DFT results

amorphous SiO2 with 4.1 OH per nm², reaction O-[C5H13O2Si]* + Ru(EtCp)(dmpd) → O-Ru(EtCp)* + [C5H13O2Si]dmpd (Ru(EtCp)(dmpd) = (2,4-dimethylpentadienyl)(ethylcyclopentadienyl)ruthenium) at a full inhibitor layer of trimethoxy(propyl)silane (bound by Si(nPr)(OMe)3 + H* → SiC5H13O2* + CH4O; 2.8 per nm²), less one molecule per cell,, 1.45 nm² cell; rev-vdW-DF2//r2SCAN+rVV10 (remark: not checked against measurements; one patch of a glass that a learned potential made; the separated products may be too high; the slab has a lower form); reaction energy from the separated reactants to the separated products 2.72 eV
non-crystalline InGaZnO₄, hydroxyl's O at interstitial H (charge +1); LAK with a full core hole on r2SCAN geometries (remark: such values missed their lab check; a learned potential made the glass; some sites aren't minima in HSE06; some sites include a lasting rearrangement of the glass); mean shift of the O K-edge absorption onset for the 4 sites coordinated by 1 Ga and 1 Zn, relative to the same atom in the defect-free structure 1.80 eV; mean shift of the O K-edge absorption onset for the 7 sites coordinated by 1 Ga and 2 Zn, relative to the same atom in the defect-free structure 2.07 eV; mean shift of the O K-edge absorption onset for the 6 sites coordinated by 2 In and 1 Ga, relative to the same atom in the defect-free structure 2.11 eV; mean shift of the O K-edge absorption onset for the 4 sites coordinated by 2 In and 1 Zn, relative to the same atom in the defect-free structure 1.97 eV; shift of the onset of the O K-edge absorption (relative to the same atom without the defect, mean over the 3 sites where it's bonded to 3 In) 2.15 eV; mean shift of the O K-edge absorption onset for the 8 sites coordinated by 1 In and 1 Ga, relative to the same atom in the defect-free structure 1.98 eV